Calculated properties

According to r²SCAN+rVV10, Nb substituting for Ga (Nb_Ga) in ordered Ga0.5Al0.5Sb (P-4m2, tetragonal) (alloy with ordered site occupancies) has a net atomic charge of Nb from Bader analysis, defect charge state +1 of 1.07 e and a net atomic charge of Nb from Bader analysis, defect charge state 0 of 0.98 e.

According to r2SCAN meta-GGA, Nb substituting for Pb (Nb_Pb) in orthorhombic PbZrO3 (4h site, CN = 8 (O), d_avg = 2.73 Å) has a net atomic charge of Nb from Bader analysis, defect charge state +3 of 2.83 e, a net atomic charge of Nb from Bader analysis, defect charge state +1 of 2.00 e and a net atomic charge of Nb from Bader analysis, defect charge state -5 of 0.85 e.